gaseous Cr(CO)4(NH3)⁻, doublet, anion of: amminetetracarbonylchromium | ωB97X-D3(BJ) | Cr partial atomic charge (Hirshfeld): 0.11 e | min. signed Hirshfeld charge on one CO ligand: -0.34 e | most positive Hirshfeld charge on a single CO ligand: -0.31 e | Hirshfeld charge on the NH3 ligand: 0.18 e | Hirshfeld spin on Cr: 0.48 | lowest integrated Hirshfeld spin density on a single carbonyl ligand: 0.00
gaseous Cr(CO)5(SMe2), name: pentacarbonyl(dimethyl sulfide)chromium | ωB97X-D3(BJ) | Cr partial atomic charge (Hirshfeld): 0.16 e | min. signed Hirshfeld charge on one CO ligand: -0.11 e | most positive Hirshfeld charge on a single CO ligand: -0.05 e | Hirshfeld charge on the SMe₂ ligand: 0.23 e